Calculated properties

Calculations on a N_{O}-H_{i} pair in β-Ga2O3 (#12) (O site surrounded by 3 Ga atoms averaging 1.87 Å away, m_tot(q = +1) = 1 μB, m_tot(q = 0) = 0 μB, q = +1 not in its ground-state configuration) with HISS (remark: one charge is never the lowest (negative U); this method missed its lab check) yield a charge-state transition level (+/0) referenced to the VBM of 0.96 eV and a charge-state transition level (+/0) under the CBM of 4.43 eV.
Calculations on Sb_{Hf} in ordered Hf0.5Zr0.5O2 (#7) (spin magnetic moments of 1 and 0 μB in charge states -2 and -3, respectively, metastable in charge state -3) with HISS (remark: one charge is never the lowest (negative U); the same atoms are lower as another defect; this method missed its lab check) yield a charge-state transition level (2−/3−) referenced to the VBM of 5.63 eV and a charge-state transition level (2−/3−) under the CBM of 0.86 eV.
With HSE06, we obtain for Mo_{Si} in beta-SiC (total magnetization (μB): 1 for q = +1, 2 for q = 0) a charge-state transition level (+/0) referenced to the VBM of 1.27 eV and a charge-state transition level (+/0) under the CBM of 0.96 eV.
With G₀W₀@r2SCAN + r2SCAN relaxation energies, we obtain for Pt_{i} in anosovite-type Ta3N5 (remark: a lower state may be missing; spin-orbit coupling matters here, and is left out; less sure for a partly filled d or f shell; not converged with the cell's size; not checked against measurements) a charge-state transition level (2+/0) referenced to the VBM of 1.27 eV.
With DD-RSH-CAM, we obtain for a vanadium-on-hafnium substitution in t-HfO2 (remark: less sure for a partly filled d or f shell; this method missed its lab check) a charge-state transition level (−/2−) referenced to the VBM of 5.34 eV and a charge-state transition level (−/2−) under the CBM of 2.01 eV.
Calculations on Au_{Zr} in zircon (ZrSiO4) with HSE06 (remark: spin-orbit coupling matters here, and is left out; less sure for a partly filled d or f shell; a charge may not be stable; the host's gap may be too narrow) yield a charge-state transition level (+/0) referenced to the VBM of 0.68 eV and a charge-state transition level (+/0) under the CBM of 5.77 eV.
Calculations on Ge on S's site in zinc-blende ZnS (F-43m) with r2SCAN with HSE06 band edges (remark: may be too deep; the host's gap may be too narrow) yield a charge-state transition level (+/0) referenced to the VBM of 1.21 eV and a charge-state transition level (+/0) under the CBM of 2.17 eV.
Calculations on H interstitial within a freestanding 1T-PtS2 monolayer with dielectric-dependent range-separated hybrid r2SCAN (remark: the same atoms are lower as another defect; such values missed their lab check) yield a charge-state transition level (+/0) referenced to the VBM of 0.71 eV, a charge-state transition level (+/0) under the CBM of 2.45 eV, a CTL (+1/0) w.r.t. vacuum of -6.56 eV, a charge-state transition level (0/−) referenced to the VBM of 1.95 eV, a charge-state transition level (0/−) under the CBM of 1.21 eV and a CTL (0/-1) w.r.t. vacuum of -5.32 eV.
Calculations on Ru_{i} in BiSbTe3 (#10) (ordered alloy) with HSE06 (remark: an unsure finite-size correction; a lower state may be missing; spin-orbit coupling matters here, and is left out; a less sure level; less sure for a partly filled d or f shell; a charge may not be stable; this method missed its lab check) yield a charge-state transition level (2+/+) referenced to the VBM of 0.40 eV, a charge-state transition level (2+/+) under the CBM of 0.24 eV, a charge-state transition level (+/0) referenced to the VBM of 0.46 eV, a charge-state transition level (+/0) under the CBM of 0.18 eV, a charge-state transition level (0/2−) referenced to the VBM of 0.50 eV and a charge-state transition level (0/2−) under the CBM of 0.14 eV.
Calculations on Cr_{Pb} in rock salt PbS with r2SCAN+rVV10 with HSE06 band edges (remark: spin-orbit coupling matters here, and is left out; less sure for a partly filled d or f shell; this method missed its lab check) yield a charge-state transition level (+/0) referenced to the VBM of 0.57 eV and a charge-state transition level (+/0) under the CBM of 0.23 eV.
With DD-r2SCAN, we obtain for Se on As's site next to a vacancy of As in zinc-blende GaAs (F-43m) (net spin 0 μB at charge 0 and 1 μB at charge -1) (remark: one charge is never the lowest (negative U); the same atoms are lower as another defect; it has rearranged away from the named sites) a charge-state transition level (0/−) referenced to the VBM of 0.67 eV and a charge-state transition level (0/−) under the CBM of 0.68 eV.
Calculations on a Mg_{Al}-Si_{Al} pair in alpha-Al2O3 (#167) (charge-state-specific ground-state geometry) with HSE06 (remark: its two charges lie on unlike sites or axes; not checked against measurements) yield a charge-state transition level (+/0) referenced to the VBM of 0.35 eV, a dε(+1/0)/dP, referenced to the VBM of -11 meV/GPa and a pressure coefficient of the (+1/0) transition level relative to the conduction band, as depth below the CBM of 62 meV/GPa.
With DD-r2SCAN, we obtain for B on Si's site next to C on N's site in Si2N2O (Cmc21) (in its lowest form at each charge) (remark: not checked against measurements) a charge-state transition level (0/−) referenced to the VBM of 2.19 eV, a dε(0/-1)/dP, referenced to the VBM of 51 meV/GPa and a pressure coefficient of the (0/-1) transition level relative to the conduction band, as depth below the CBM of 12 meV/GPa.
With HSE06, we obtain for Mo_{i} in m-ZrO2 (remark: a lower state may be missing; less sure for a partly filled d or f shell; a charge may not be stable; the host's gap may be too narrow; this method missed its lab check) a charge-state transition level (−/2−) referenced to the VBM of 5.08 eV and a charge-state transition level (−/2−) under the CBM of 0.21 eV.
With DD-RSH-CAM, we obtain for Bi_{Mg} in rutile MgF2 (#136) (remark: spin-orbit coupling matters here, and is left out; the host's gap may be too wide) a charge-state transition level (+/0) referenced to the VBM of 10.01 eV, a charge-state transition level (+/0) under the CBM of 4.21 eV, a charge-state transition level (0/−) referenced to the VBM of 11.24 eV, a charge-state transition level (0/−) under the CBM of 2.97 eV, a charge-state transition level (3−/4−) referenced to the VBM of 13.10 eV and a charge-state transition level (3−/4−) under the CBM of 1.12 eV.
With DD-RSH-CAM, we obtain for Ag_{i} in ferroelectric NbLiO3 (remark: a lower state may be missing; less sure for a partly filled d or f shell; an unsure finite-size correction; a charge may not be stable; this method missed its lab check) a charge-state transition level (5+/4+) referenced to the VBM of 1.48 eV and a charge-state transition level (5+/4+) under the CBM of 4.71 eV.